DFT results

According to HSE06 on r²SCAN+rVV10 geometries, an unsupported (100) nanosheet comprising 6 cationic layers of orthorhombic Pca21-Hf₀.₅Zr₀.₅O₂ (polar axis c, Hf and Zr in alternate planes, with 2 H2O taken up on each face per 26 Å² cell) (remark: the same calculation in r2SCAN+rVV10 missed its lab check) has a surface energy per unit area (mean of both faces, relative to the crystal and free H2O at 0 K) of 0.00 J m-2.
At the one-shot HSE06 on r²SCAN+rVV10 orbitals and geometries level, an unsupported (010) nanosheet comprising 6 cationic layers of orthorhombic Pca21-HfO₂ (polar axis c, at -1.5% biaxial strain, bare) (remark: not checked against measurements; it may have no barrier to the lower form; only metastable) shows a surface energy per unit area (mean of both faces, relative to the equally strained crystal) of 1.97 J m-2 and an energy relative to the unstrained bulk monoclinic (P21/c) phase of 619.2 meV per cation.